Computed values

Hf2Sn2Te3S5 (space group P1)
functional: r2SCAN+D3(BJ)
HfSnS4–HfSnTe4 mixing energy (C2/m endmembers as reference): 8.041 meV atom⁻¹

Hf2Sn2Te5S3 (space group P1)
functional: rev-vdW-DF2
remark: doubtful: it includes the strain energy of another functional's geometry
HfSnS4–HfSnTe4 mixing energy (C2/m endmembers as reference): -19.5 meV atom⁻¹

HfSnTe3S (space group P-1)
functional: HSE06+D3(BJ)
remark: doubtful: it includes the strain energy of another functional's geometry
HfSnS4–HfSnTe4 mixing energy (C2/m endmembers as reference): 16.35 meV atom⁻¹